Simulation summary

* amorphous Ta2O5 with 4.7 OH per nm², full inhibitor layer of butanethiol (bound by BuSH + OH* → C4H9S* + H2O), 1.27 nm² cell, 3.1 molecules per nm²: r²SCAN+rVV10 (remark: one patch of a glass that a learned potential made; the full layer is unfavourable at 200 °C and 100 Pa; the slab has a lower form) mean S-Ta bond length to the surface 2.51 angstrom, mean Q_Bader of a molecule's largest adsorbed fragment -0.47 e, change in cell dipole moment relative to the uninhibited surface, positive with the positive end outward -0.20 e Å